## C2H4 adsorbed on Si(111) with monolayer CH3 termination of the top Si atoms, coverage 0.87 per nm², intact
RPBE-D3//r²SCAN+rVV10 results
remark: not checked against measurements; at best metastable, as a reacted form is lower in r2SCAN+rVV10
adsorption energy E_ads (negative = exothermic): -0.15 eV

## ZrCp(NMe2)3 adsorbed on α-quartz SiO2(0001) with 9.7 geminal silanols per nm², coverage 0.70 per nm², intact
rev-vdW-DF2//r²SCAN+rVV10 results
remark: the same calculation in r2SCAN+rVV10 missed its lab check
adsorption energy E_ads (negative = exothermic): -0.71 eV

## 2,2,6,6-tetramethyl-3,5-heptanedione (enol) adsorbed on amorphous HfO2 with 6.7 OH per nm², coverage 0.42 per nm², intact
r²SCAN+rVV10 results
remark: not checked against measurements; one small patch, and a learned potential made the glass
adsorption energy E_ads (negative = exothermic): -1.68 eV

## acetone adsorbed on fluorinated α-Al2O3(0001), with 15.3 bridging F per nm², coverage 0.73 per nm², intact
RPBE-D3//r²SCAN+rVV10 results
remark: not checked against measurements
adsorption energy E_ads (negative = exothermic): -0.30 eV

## CO on CO-precovered Mo(110) (precoverage 7.1 nm⁻²), 1.12 nm² cell
optB88-vdW//rev-vdW-DF2 results
remark: the same calculation in rev-vdW-DF2 missed its lab check on clean surfaces
E_ads (negative if bound): -1.65 eV
E_ads − E_ads(clean surface), positive if weaker: 0.26 eV

## Ru(dmbd)(CO)3 adsorbed on Ru(0001), dmbd: 2,3-dimethylbutadiene
RPBE//rev-vdW-DF2 results
remark: the same calculation in rev-vdW-DF2 missed its lab check; a ligand is bound by another atom than usual; some starts fell apart, so it may be short-lived
E_ads (negative if bound): -0.92 eV
formation energy relative to Ru(s), CH4(g), H2O(g) and H2(g): 11.27 eV